[rev-vdW-DF2] Cl adatom on Si-terminated IrSi(011) (b < a < c setting) with 5.1 OH nm⁻² preadsorbed, lateral cell area: 1.57 nm²: adsorbate net charge from Bader charge analysis = -0.39 e, Δφ on adsorption = 0.06 eV, highest adsorbate normal-mode frequency (harmonic approximation) = 232 cm-1
[rev-vdW-DF2] atomic N adsorbed on Mo(110) precovered with 3.6 PF3 per nm², 1.12 nm² cell: adsorbate net charge from Bader charge analysis = -1.19 e, Δφ on adsorption = 0.20 eV, highest adsorbate normal-mode frequency (harmonic approximation) = 561 cm-1
[rev-vdW-DF2] HCOO adsorbed on Ru(10-15) precovered with 1.2 dmbd per nm², 1.69 nm² cell, dmbd: 2,3-dimethylbutadiene: adsorbate net charge from Bader charge analysis = -0.62 e, Δφ on adsorption = -0.06 eV, highest adsorbate normal-mode frequency (harmonic approximation) = 2949 cm-1
[r2SCAN+rVV10] C2H6 on Si(111) terminated by one Cl atom per surface Si atom, non-dissociative adsorption, θ = 0.87 nm⁻²: Q_Bader(adsorbate), net = 0.00 e, ΔE_vac on adsorption = 0.00 eV
[r2SCAN+rVV10] H2O2 adsorbed on bare Pd(111), coverage 0.95 per nm², intact (remark: at best metastable, as a reacted form is lower in r2SCAN+rVV10): Q_Bader(adsorbate), net = -0.01 e, ΔΦ = 0.04 eV
[rev-vdW-DF2] SiH3 on PtSi(011) (axes b < a < c), Si termination, precovered with 5.7 F per nm², lateral cell area: 1.58 nm² (remark: the surface itself rearranges; an adsorbed state may be short-lived; the layer has a lower arrangement that the search missed): adsorbate net charge from Bader charge analysis = 0.41 e, Δφ on adsorption = -0.12 eV, highest adsorbate normal-mode frequency (harmonic approximation) = 2196 cm-1
[rev-vdW-DF2] HfHCpCl2 adsorbed on Hf/N-terminated HfN(100): adsorbate net charge from Bader charge analysis = -0.84 e, work function change upon adsorption at one adsorbate per 1.03 nm² = 0.38 eV, highest adsorbate normal-mode frequency (harmonic approximation) = 3151 cm-1
[r2SCAN+rVV10] PH3 adsorbed on Ge(100)-(2×1) with one SH and one H per dimer, all SH on the same side of the row, non-dissociative adsorption, θ = 0.78 nm⁻²: Q_Bader(adsorbate), net = 0.02 e, ΔE_vac on adsorption = -0.17 eV
[rev-vdW-DF2] NiCl* on CH3-precovered Ni-terminated δ-Ni2Si(100) (cell axes ordered b < a < c, 7.6 CH3 per nm²), lateral cell area: 1.05 nm² (remark: the surface itself rearranges; the layer rearranges into a higher form than its reference, and a lower one may exist; the search may have missed a lower arrangement of the layer): adsorbate net charge from Bader charge analysis = -0.32 e, Δφ on adsorption = 0.29 eV, highest adsorbate normal-mode frequency (harmonic approximation) = 357 cm-1
[rev-vdW-DF2] Pt(111) with adsorbed CH3CH(CH2)OH: adsorbate net charge from Bader charge analysis = 0.08 e, work function change upon adsorption at one adsorbate per 1.29 nm² = -0.88 eV, highest adsorbate normal-mode frequency (harmonic approximation) = 3533 cm-1
[rev-vdW-DF2] CH3N(CH3)CH2CH surface species on a NiAl(100) slab with aluminum termination: adsorbate net charge from Bader charge analysis = -1.55 e, work function change upon adsorption at one adsorbate per 1.0 nm² = -0.89 eV, highest adsorbate normal-mode frequency (harmonic approximation) = 3023 cm-1
[r2SCAN+rVV10] SiMe3(NHSiMe3) adsorbed on fluorinated rutile SnO2(110), with 4.7 terminal F and 4.7 bridging F per nm², coverage 0.78 per nm², intact (remark: the gap nearly closes, so it's sensitive to the cell and method): Q_Bader(adsorbate), net = 0.57 e, ΔE_vac on adsorption = -2.07 eV, absolute net spin population of the adsorbate from Hirshfeld analysis = 0.54 μB
[r2SCAN+rVV10] acetylacetone (enol) adsorbed on fluorinated MgO(111), with 13.1 bridging F per nm², non-dissociative adsorption, θ = 1.09 nm⁻²: Q_Bader(adsorbate), net = 0.02 e, ΔE_vac on adsorption = -0.25 eV
[rev-vdW-DF2] Ir(MeCp)(chd) adsorbed on Ir(211) precovered with 7.7 O per nm², 1.82 nm² cell, chd: 1,3-cyclohexadiene (remark: an adsorbate's ring lies on the surface, and has nearly left its metal; an adsorbed state may be short-lived): adsorbate net charge from Bader charge analysis = 0.50 e, Δφ on adsorption = -1.50 eV, highest adsorbate normal-mode frequency (harmonic approximation) = 3090 cm-1
[r2SCAN+rVV10] EtOH adsorbed on diamond(111), with one H on each top C atom, non-dissociative adsorption, θ = 1.14 nm⁻²: Q_Bader(adsorbate), net = -0.02 e, ΔE_vac on adsorption = -0.54 eV
[rev-vdW-DF2] Si3H8 on Si-terminated tetragonal MoSi2(112) with 6.5 preadsorbed Br atoms per nm², lateral cell area: 1.24 nm² (remark: the surface itself rearranges; the layer has a lower arrangement that the search missed): adsorbate net charge from Bader charge analysis = 0.00 e, Δφ on adsorption = 0.01 eV, highest adsorbate normal-mode frequency (harmonic approximation) = 2159 cm-1
[rev-vdW-DF2] SiH2CH3 adsorbed on Ru/Si-terminated CsCl-type RuSi(110) precovered with 16.5 Ru per nm², lateral cell area: 0.97 nm² (remark: the program warned about an electronic state): adsorbate net charge from Bader charge analysis = 0.32 e, Δφ on adsorption = -0.35 eV, highest adsorbate normal-mode frequency (harmonic approximation) = 3012 cm-1
[rev-vdW-DF2] Rh(100) with adsorbed CCCHC(C)O: adsorbate net charge from Bader charge analysis = -0.95 e, work function change upon adsorption at one adsorbate per 1.16 nm² = 0.34 eV, highest adsorbate normal-mode frequency (harmonic approximation) = 3083 cm-1
[r2SCAN+rVV10] RuO4 adsorbed on OH/H2O-terminated GaN(0001), 3 OH and 1 H2O per 4 top Ga atoms, non-dissociative adsorption, θ = 0.95 nm⁻² (remark: the slab has an unscreened polarization field; the surface is metastable, as it has a lower form): Q_Bader(adsorbate), net = -0.04 e, ΔE_vac on adsorption = 0.13 eV
[rev-vdW-DF2] CH3 on Al/Sc-terminated Al3Sc(111) + 2.5 Me-amd/nm² precoverage, 2.03 nm² cell, Me-amd: N,N'-dimethylacetamidinate: adsorbate net charge from Bader charge analysis = -0.78 e, Δφ on adsorption = 0.00 eV, highest adsorbate normal-mode frequency (harmonic approximation) = 2975 cm-1
[rev-vdW-DF2] Co(CO)4* on Co/Si-terminated CoSi(100) precovered with 2.6 N(CH3)2/nm², lateral cell area: 1.17 nm² (remark: an adsorbed state may be short-lived; it may split as it lands): adsorbate net charge from Bader charge analysis = -0.66 e, Δφ on adsorption = 0.82 eV, highest adsorbate normal-mode frequency (harmonic approximation) = 1995 cm-1
[r2SCAN+rVV10] EtOH adsorbed on fluorinated rutile GeO2(110), with 5.6 terminal F and 5.6 bridging F per nm², coverage 0.93 per nm², intact (remark: the gap nearly closes, so it's sensitive to the cell and method): Q_Bader(adsorbate), net = 0.07 e, ΔE_vac on adsorption = -0.37 eV
[rev-vdW-DF2] CH3CH2CH2 on the θ-CuAl2(101) surface terminated by Al and Cu: adsorbate net charge from Bader charge analysis = -0.67 e, work function change upon adsorption at one adsorbate per 1.41 nm² = -0.15 eV, highest adsorbate normal-mode frequency (harmonic approximation) = 3004 cm-1
[rev-vdW-DF2] Ta(CH3)3(NH)Cl2 adsorbed on (10-11)-oriented ε-TaN terminated by nitrogen atoms (remark: some starts fell apart, so it may be short-lived): adsorbate net charge from Bader charge analysis = -1.51 e, work function change upon adsorption at one adsorbate per 1.12 nm² = 0.39 eV, highest adsorbate normal-mode frequency (harmonic approximation) = 3273 cm-1
[r2SCAN+rVV10] SiH3(NMe2) adsorbed on fluorinated bixbyite Y2O3(111), with 9.3 F per nm², non-dissociative adsorption, θ = 0.52 nm⁻² (remark: one of several forms of this termination): Q_Bader(adsorbate), net = 0.09 e, ΔE_vac on adsorption = 0.19 eV
[rev-vdW-DF2] atomic Al adsorbed on Al-terminated γ-TiAl(110) precovered with 15.3 Al per nm², lateral cell area: 1.37 nm²: adsorbate net charge from Bader charge analysis = -0.05 e, Δφ on adsorption = 0.01 eV, highest adsorbate normal-mode frequency (harmonic approximation) = 188 cm-1
[r2SCAN+rVV10] PH3 adsorbed on zinc-blende ZnS(110), with one H2S for each top Zn, a third of them split into SH and H, non-dissociative adsorption, θ = 0.82 nm⁻²: Q_Bader(adsorbate), net = 0.01 e, ΔE_vac on adsorption = -0.16 eV
[rev-vdW-DF2] adsorbed cyclo[CCCHCHCHCH] on the Si-terminated Mo5Si3(110) surface: adsorbate net charge from Bader charge analysis = -1.40 e, work function change upon adsorption at one adsorbate per 1.01 nm² = -0.66 eV, highest adsorbate normal-mode frequency (harmonic approximation) = 3096 cm-1
[rev-vdW-DF2] Al(N(CH3)3) adsorbed on Al/Cu-terminated η2-CuAl(001) (axes b < c < a): adsorbate net charge from Bader charge analysis = 0.52 e, work function change upon adsorption at one adsorbate per 1.23 nm² = -1.22 eV, highest adsorbate normal-mode frequency (harmonic approximation) = 3038 cm-1
[rev-vdW-DF2] Mo(NH3)(PF3)4 adsorbed on Mo/N-terminated β-Mo2N(001) (remark: some starts fell apart, so it may be short-lived): adsorbate net charge from Bader charge analysis = -0.84 e, work function change upon adsorption at one adsorbate per 1.62 nm² = 0.48 eV, highest adsorbate normal-mode frequency (harmonic approximation) = 3422 cm-1
[rev-vdW-DF2] SiCH3 on the Si-terminated (10-12) surface of NbSi2 precovered with 9.8 C/nm², lateral cell area: 1.53 nm² (remark: the surface itself rearranges; the layer rearranges into a lower form than its reference; the search may have missed a lower arrangement of the layer; may include a further rebuilding of the surface; the layer is metastable): adsorbate net charge from Bader charge analysis = 0.23 e, Δφ on adsorption = -0.42 eV, highest adsorbate normal-mode frequency (harmonic approximation) = 3034 cm-1
[r2SCAN+rVV10] C2H6 adsorbed on bare Ti(0001), coverage 0.84 per nm², intact (remark: the slab's magnetism is unchecked; the slab's magnetism is probably much exaggerated; some Bader basins are ill defined): Q_Bader(adsorbate), net = -0.10 e